First-principles data

BiPS4 [Ibca]
functional: r2SCAN+rVV10 with HSE06 band edges
n type limit below conduction band: 0.42 eV

C6H4N4O3Zn [P2_1/c]
functional: r2SCAN+rVV10 with HSE06 band edges
n type limit below conduction band: 1.97 eV

LiCaTmF6 [P42nm]
functional: r2SCAN with HSE06 band edges
remark: only lower bounds
n type limit below conduction band: 1.48 eV

ordered GeSe0.5S0.5 [P2_1/m]
functional: r2SCAN+rVV10 with HSE06 band edges
n type limit below conduction band: 0.63 eV

Ba2P2TeO9 [P-1]
functional: r2SCAN with HSE06 band edges
remark: only lower bounds
n type limit below conduction band: 1.66 eV

Ga2TeSe2 [I4_1md]
functional: r2SCAN+rVV10 with HSE06 band edges
n type limit below conduction band: 0.23 eV

Na3Sn2ClF6 [R-3c]
functional: r2SCAN with HSE06 band edges
n type limit below conduction band: 1.12 eV

indium(III) telluride (In2Te3) [I4_1md]
functional: r2SCAN+rVV10 with HSE06 band edges
n type limit below conduction band: 0.32 eV